Calculated properties

Q: What does rVV10 give for the neutral H interstitial (H_i) in WMo2VSe8 in Pmm2, #25 (cell size N_atoms = 24)?
A: The density of electronic states g(E) within roughly 0.4 eV on either side of the Fermi level is 0.279 states/eV per atom.

Q: What does DFT-LDA give for YCoSn in Pnma, #62?
A: The density of electronic states g(E) within roughly 0.4 eV on either side of the Fermi level is 0.809 states/eV per atom.

Q: What does HSE06 hybrid DFT give for a neutral In vacancy (13-fold site) in In2Al in Fddd (36-atom cell)?
A: The density of electronic states g(E) within roughly 0.4 eV on either side of the Fermi level is 0.400 states/eV per atom.

Q: What does AM05 give for Zr2V3Ir in R-3m, #166?
A: The density of electronic states g(E) within roughly 0.4 eV on either side of the Fermi level is 0.895 states/eV per atom.